First-principles data

DFT (r2SCAN) run on Sr2ZnSi3 [Fmmm, #69] finished: elastic constant C11 = 154 GPa, elastic constant C12 = 23.5 GPa, elastic constant C13 = 40.7 GPa, elastic constant C22 = 94.6 GPa, elastic constant C23 = 25.4 GPa, elastic constant C33 = 154 GPa
r2SCAN+rVV10 run on C3H4AgN3 [Pna2_1, #33] finished: elastic constant C11 = 71.5 GPa, elastic constant C12 = 49.1 GPa, elastic constant C13 = 15.4 GPa, elastic constant C22 = 91.0 GPa, elastic constant C23 = 16.7 GPa, elastic constant C33 = 25.8 GPa
DFT (r2SCAN) run on YAlSi [P-6m2, #187] finished: elastic constant C11 = 202 GPa, elastic constant C12 = 77.0 GPa, elastic constant C13 = 42.7 GPa, elastic constant C33 = 117 GPa, elastic constant C44 = 70.3 GPa
DFT (r2SCAN) run on ordered Sc0.125Al0.875N [Cm, #8] finished: elastic constant C46 = 3.3 GPa
DFT (r2SCAN) run on Mn3Ir [Cmcm, #63] finished: elastic constant C44 = 53.5 GPa, elastic constant C55 = 69.1 GPa, elastic constant C66 = 78.9 GPa
r2SCAN+rVV10 run on In4As3Se [I-42m, #121] finished: elastic constant C11 = 63.0 GPa, elastic constant C12 = 43.6 GPa, elastic constant C13 = 44.2 GPa, elastic constant C33 = 66.0 GPa, elastic constant C44 = 11.5 GPa, elastic constant C66 = 13.9 GPa
DFT (r2SCAN) run on Nd2ReC2 [Pnma, #62] finished: elastic constant C11 = 209 GPa, elastic constant C12 = 59.1 GPa, elastic constant C13 = 74.0 GPa, elastic constant C22 = 257 GPa, elastic constant C23 = 66.0 GPa, elastic constant C33 = 170 GPa
r2SCAN+rVV10 run on AgBi3Te5 [C2/m, #12] finished: elastic constant C46 = -1.2 GPa
r2SCAN+rVV10 run on C5H8S2 [P2_1/c, #14] finished: elastic constant C11 = 21.9 GPa, elastic constant C12 = 7.7 GPa, elastic constant C13 = 9.3 GPa, elastic constant C22 = 22.9 GPa, elastic constant C23 = 5.3 GPa, elastic constant C33 = 29.0 GPa
DFT (r2SCAN) run on Ca2PtZn2 [C2/m, #12] finished: elastic constant C11 = 69.5 GPa, elastic constant C12 = 39.2 GPa, elastic constant C13 = 25.5 GPa, elastic constant C22 = 75.3 GPa, elastic constant C23 = 47.2 GPa, elastic constant C33 = 77.7 GPa
DFT (r2SCAN) run on RhRuTaO6 [P4_2nm, #102] finished: elastic constant C11 = 312 GPa, elastic constant C12 = 238 GPa, elastic constant C13 = 208 GPa, elastic constant C33 = 401 GPa, elastic constant C44 = 108 GPa, elastic constant C66 = 239 GPa
DFT (r2SCAN) run on Mg13Mn [C2/m, #12] finished: elastic constant C11 = 66.0 GPa, elastic constant C12 = 29.1 GPa, elastic constant C13 = 28.6 GPa, elastic constant C22 = 58.0 GPa, elastic constant C23 = 27.0 GPa, elastic constant C33 = 63.6 GPa
DFT (r2SCAN) run on YbMgSi [Pnma, #62] finished: elastic constant C44 = 48.8 GPa, elastic constant C55 = 44.1 GPa, elastic constant C66 = 57.2 GPa
DFT (r2SCAN) run on Ag3Al5 [C2/m, #12] finished: elastic constant C44 = 43.3 GPa, elastic constant C55 = 33.5 GPa, elastic constant C66 = 18.4 GPa, elastic constant C15 = 3.8 GPa, elastic constant C25 = -11.5 GPa, elastic constant C35 = -12.5 GPa
r2SCAN+rVV10 run on Fr2NaBiBr6 [Fm-3m, #225] finished: elastic constant C11 = 42.4 GPa, elastic constant C12 = 9.1 GPa, elastic constant C44 = 8.4 GPa
DFT (r2SCAN) run on Nb2Al3 [Fdd2, #43] finished: elastic constant C11 = 283 GPa, elastic constant C12 = 73.7 GPa, elastic constant C13 = 98.7 GPa, elastic constant C22 = 278 GPa, elastic constant C23 = 99.2 GPa, elastic constant C33 = 240 GPa
DFT (r2SCAN) run on Zr4Fe7Si6 [Im-3m] finished: elastic constant C11 = 259 GPa, elastic constant C12 = 82.8 GPa, elastic constant C44 = 103 GPa
DFT (r2SCAN) run on NbCoRhZn [F-43m] finished: elastic constant C11 = 254 GPa, elastic constant C12 = 174 GPa, elastic constant C44 = 107 GPa
DFT (r2SCAN) run on K5U2O4F9 [C2/c, #15] finished: elastic constant C11 = 59.7 GPa, elastic constant C12 = 27.4 GPa, elastic constant C13 = 27.0 GPa, elastic constant C22 = 48.3 GPa, elastic constant C23 = 27.1 GPa, elastic constant C33 = 62.3 GPa
DFT (r2SCAN) run on MgGa2Sn [P4/mmm, #123] finished: elastic constant C11 = 64.6 GPa, elastic constant C12 = 51.5 GPa, elastic constant C13 = 45.4 GPa, elastic constant C33 = 74.4 GPa, elastic constant C44 = 14.8 GPa, elastic constant C66 = 3.4 GPa
DFT (r2SCAN) run on BaIrGe2 [Cmcm, #63] finished: elastic constant C44 = 25.7 GPa, elastic constant C55 = 62.1 GPa, elastic constant C66 = 3.8 GPa
DFT (r2SCAN) run on HfNiGe2 [P4/nmm] finished: elastic constant C11 = 223 GPa, elastic constant C12 = 80.9 GPa, elastic constant C13 = 106 GPa, elastic constant C33 = 195 GPa, elastic constant C44 = 96.1 GPa, elastic constant C66 = 82.6 GPa
DFT (r2SCAN) run on W2CoPt [I4/mmm, #139] finished: elastic constant C11 = 356 GPa, elastic constant C12 = 272 GPa, elastic constant C13 = 213 GPa, elastic constant C33 = 441 GPa, elastic constant C44 = 173 GPa, elastic constant C66 = 240 GPa
DFT (r2SCAN) run on La2NiCuZn4 [Amm2, #38] finished: elastic constant C44 = 23.7 GPa, elastic constant C55 = 27.0 GPa, elastic constant C66 = 59.0 GPa